{"compound": "Al5P2As2Sb", "space_group": "R3m, rhombohedral", "method": "HSE06", "formation energy [eV/atom]": -0.56}
{"compound": "KInO2", "space_group": "P63/mmc", "method": "RPA@r2SCAN", "formation energy [eV/atom]": -1.85}
{"compound": "Zn2RuLu", "space_group": "I4/mmm, tetragonal", "method": "PBEsol", "formation energy [eV/atom]": -0.31}
{"compound": "Ga2Ni9Ge", "space_group": "P-3m1, trigonal", "method": "mBEEF", "remark": "doubtful: it includes the strain energy of another functional's geometry", "formation energy [eV/atom]": -0.34}
{"compound": "PdNi3Si8", "space_group": "Pm-3m, cubic", "method": "PBEsol", "formation energy [eV/atom]": -0.40}
{"compound": "ZnK2RbCsAs2", "space_group": "R3m, rhombohedral", "method": "HSE06", "formation energy [eV/atom]": -0.50}
{"compound": "La3Ge", "space_group": "I4/mmm", "method": "r2SCAN", "formation energy [eV/atom]": -0.40}
{"compound": "V2PdCuS4", "space_group": "P-3m1", "method": "r2SCAN", "formation energy [eV/atom]": -0.83}
{"compound": "InAu4Lu", "space_group": "Cmmm, orthorhombic", "method": "PBEsol", "formation energy [eV/atom]": -0.53}
{"compound": "ordered In0.25Ga0.75P", "space_group": "Amm2, orthorhombic", "method": "r2SCAN", "formation energy [eV/atom]": -0.46}
{"compound": "PdCo4Ni", "space_group": "P2/m, monoclinic", "method": "PBEsol", "formation energy [eV/atom]": 0.05}
{"compound": "Ti2SnTe6", "space_group": "C2/m, monoclinic", "method": "revTPSS", "remark": "doubtful: it includes the strain energy of another functional's geometry", "formation energy [eV/atom]": -0.53}